First-principles data

Calculations on an O atom (bonded to 2 Ga and 1 Zn; 2.76 Å from the defect) at interstitial H (charge -1; as a hydroxyl; nearest metals Ga at 2.4 Å, Ga at 2.6 Å, Zn at 2.6 Å, Zn at 2.8 Å and Zn at 3.0 Å) in amorphous Ga-Zn oxide (Ga:Zn = 1:2) with r2SCAN (remark: not checked against measurements; a learned potential made the glass; metals trap two of the electrons, and in HSE06 such forms are almost never as stable as charge +1; without the cell's charged background, about 0.2 eV higher per unit of positive charge; with the core hole its sign may differ) yield an initial-state O 1s binding-energy shift (relative to its element's mean in the defect-free film) of -0.21 eV and an initial-state O 1s binding-energy shift (relative to the same atom without the defect) of -0.15 eV.
Calculations on the reaction F* + H* → HF(g) (recombinative desorption) at facing atoms of two dimer rows (Si-F and Si-H) on otherwise clean Si(001)-(2×1) surface (surface supercell of 2.36 nm²) with RPBE//r2SCAN+rVV10 (remark: not checked against measurements; a state with two lone dangling bonds may have a lower, spin-polarized form) yield a reaction energy (to the separated products) of 2.14 eV, a reaction energy (to the adsorbed products, before desorption) of 2.02 eV and a desorption energy of the gaseous product of 0.13 eV.
Calculations on Cr on B's site in Al7BN8 (space group Cm) (an ordered alloy) with r2SCAN yield a local moment on the Cr atom (charge +2, in its PAW sphere) of 1.06 μB, a local moment on the Cr atom (charge +1, in its PAW sphere) of 1.85 μB, a local moment on the Cr atom (charge 0, in its PAW sphere) of 2.54 μB, a local moment on the Cr atom (charge -1, in its PAW sphere) of 3.17 μB and a local moment on the Cr atom (charge -2, in its PAW sphere) of 3.59 μB.
Calculations on the reaction Ti(CH3)Cl3* → Ti(CH2)Cl3* + H* on Al-terminated γ-TiAl(110) precovered with 8.8 Cl per nm² (A = 1.37 nm²) with harmonic transition-state theory on RPBE//rev-vdW-DF2 (remark: the surface itself rearranges; the layer rearranges into a lower form than its reference; an adsorbed state may be short-lived; the layer has a lower arrangement that the search missed; counts from the reactant's rearranged layer; the search may have missed a lower arrangement of the layer; may include a further rebuilding of the surface; the layer is metastable; may be too fast, as any rise to the separated fragments isn't counted; the reactant is unbound in this method, so this means little) yield a log10 of the forward rate constant in s⁻¹ (200 °C) of -7.6, a log10 of the forward rate constant in s⁻¹ (300 °C) of -4.2 and a log10 of the forward rate constant in s⁻¹ (400 °C) of -1.8.
Calculations on the band of the W-F stretch of F bonded to Ru and W (2 modes per cell) at the reacting site after the step WF4* → WF3* + F* (earlier: WF6 dissociates at its bond to F, then the fragment gives F to the face) on bare Ru(0001) surface (simulation cell of 1.0 nm²) with rev-vdW-DF2 (remark: the product may have lower forms) yield a mean length of the stretching bonds of 1.969 Å.
With TASK on r2SCAN geometries, we obtain for Zn2SnO4 (P4122) with substitutional Ti_Zn on 3.12% of Zn sites, 7.7×10²⁰ /cm³ (periodically repeated neutral dopants, site with 6 O neighbors, r2SCAN lattice constants of the pristine host, no SOC) (remark: not checked against measurements) a shift of the valence band edge on doping (aligned at the host's cores) of -0.026 eV, a spectral weight kept by the valence band edge of 90 %, a share of the valence band edge on Ti of 0.0 %, a spin splitting of the valence band edge (minority minus majority) of 0.000 eV, a shift of the conduction band edge on doping (aligned at the host's cores) of -0.042 eV and a spectral weight kept by the conduction band edge of 86 %.
Calculations on the reaction Ga(NMe2)* + 2 F* → GaF2(NMe2)(g) at the added Ga atom (originally bonded to 6 F) on GaF3(01-12) with one added GaF3 unit (2.01 nm² cell) with RPBE//r2SCAN+rVV10 (remark: not checked against measurements; a state may be metastable) yield a desorption energy of the etch product of 1.03 eV.
With ωB97M-V//ωB97X-D3(BJ), we obtain for the gas-phase dissociation V(SMe)4⁻ → V(SMe)3⁻ (rearranged) + SMe (remark: not checked against measurements; far from the other functionals) a dissociation energy at 0 K of 2.92 eV.
Calculations on a bilayer of α-In2Se3-type In2Te3 (fourfold side up) on α-In2Se3-type In2Te3 (fourfold side down) in AbBcA AcBbA stacking (stacking notation starts at the bottom, capitals mark anions) with HSE06-D3(BJ) on r2SCAN+rVV10 geometries (remark: not checked against measurements; a layer's own planes slip at some shifts, so it may keep its form only by symmetry; sensitive to the layer spacing, which this method didn't relax) yield an energy relative to AbBcA BaCcB stacking of 219.75 meV per unit cell.
Calculations on the complex formed by a gallium interstitial and calcium at the gallium position in β-gallium oxide (charge +1, spin 1/2, on the Ga site with 6 O at a mean 2.00 Å, about C1 symmetry, nucleus: Ca with 6 O at 2.16 to 2.30 Å, part of the defect, 5.9 Å from the atom with the most spin) with DD-PBE0 on HSE06 geometries (remark: this charge is never the stable one; the isotropic part lacks core polarization) yield an isotropic ⁴³Ca hyperfine coupling a of -0.03 MHz and an axial ⁴³Ca hyperfine coupling b (A∥ = a + 2b) of -0.04 MHz.
Calculations on the reaction Pt(CH3)3(Cp)* → Pt(CH3)2(Cp)* + CH3* on Pt(111) with harmonic transition-state theory on rev-vdW-DF2 (remark: this method missed its lab check on barriers; an adsorbate's ring lies on the surface, and has nearly left its metal) yield a log10 of the backward rate constant in s⁻¹ (300 °C, per site at unit coverages) of -16.5.
Calculations on an O atom (bonded to 4 Zn; 3.65 Å from the defect) at interstitial H (charge +1; as a hydroxyl; nearest metals Ga at 2.4 Å, Zn at 2.4 Å, Zn at 2.5 Å, Ga at 2.6 Å and Zn at 2.7 Å) in amorphous Ga-Zn-O with Ga:Zn = 1:5 with HSE06 on r2SCAN geometries (remark: such values missed their lab check; a learned potential made the glass) yield a quadrupole coupling C_Q of ¹⁷O of -1.43 MHz.
With r2SCAN on HSE06 geometries, we obtain for the complex formed by yttrium at the lanthanum position and aluminum at the lanthanum position in A-lanthanum oxide (charge +1, spin 1/2, about C1 symmetry, nucleus: O with 1 Y at 2.30 Å, 3 La at 2.41 to 2.50 Å and 1 O at 2.47 Å, 2.47 Å from the atom with the most spin) (remark: a lower, rearranged state exists) a quadrupole coupling eQVzz/h of ¹⁷O of -3.92 MHz and a net spin on the atom (in its Voronoi cell) of 0.233 electrons.
Calculations on the reaction SiH3N(CH3)2* → N(CH3)2* + SiH3* on Ru/Si-terminated CsCl-type RuSi(110) precovered with 14.4 Si per nm² (A = 0.97 nm²) with RPBE//rev-vdW-DF2 yield an energy of the transition state relative to the gas-phase reactant of 0.94 eV.
With HSE06, we obtain for the complex formed by hafnium at the aluminum position and chlorine at the oxygen position in sapphire (alumina) (charge +1, spin 1/2, about C1 symmetry, nucleus: O with 3 Al at 1.81 to 1.96 Å and 1 Hf at 2.01 Å, 2.01 Å from the atom with the most spin) an isotropic ¹⁷O hyperfine coupling a of 1.28 MHz, an axial ¹⁷O hyperfine coupling b (A∥ = a + 2b) of -6.51 MHz, a quadrupole coupling eQVzz/h of ¹⁷O of 2.09 MHz, a field-gradient asymmetry η of 0.38, a net spin on the atom (in its Voronoi cell) of 0.065 electrons and a net p spin on the atom (in its PAW sphere) of 0.016 electrons.
With PBEsol on r2SCAN geometries, we obtain for gallium diffusion via vacancies in cubic ruthenium aluminide (space group #221) (Ru sublattice, paired with V_Ru, rich limits at the elemental references or the onset of spontaneous vacancy formation, other compounds not considered) (remark: the same calculation in r2SCAN missed its lab check; an upper bound; diffusion in real samples may be far faster) an activation energy of diffusion with equilibrium vacancies (Ru-rich) of 4.03 eV and an activation energy of diffusion with equilibrium vacancies (Al-rich) of 2.77 eV.